cobalt (P6₃/mmc), brittle cleavage along a (0001) sheet of Ta solutes occupying Co lattice sites, 4.78 Ta per nm² or 1 per 4 primitive cells of the plane, neutral cell, cut between atomic planes 1.98 Å apart by r2SCAN on rescaled PBEsol geometries (remark: the same calculation in PBEsol missed its lab check) -> segregation energy per Ta atom from the bulk to the relaxed fracture surface (negative for an embrittler) 0.05 eV, relative change in relaxed work of separation with respect to the pure crystal 0.8 %
cobalt disilicide (Fm3̄m), brittle cleavage along a (111) sheet of Ta solutes occupying Co lattice sites, fluorite-type structure, 2.05 Ta per nm² or 1 per 4 primitive cells of the plane, neutral cell, cut between atomic planes 1.53 Å apart, with Si outermost on both sides by RPBE on rescaled r2SCAN geometries (remark: not checked against measurements) -> segregation energy per Ta atom from the bulk to the relaxed fracture surface (negative for an embrittler) -0.92 eV, relative change in relaxed work of separation with respect to the pure crystal -11.2 %, ideal work of separation to form two relaxed surfaces 2.33 J m⁻²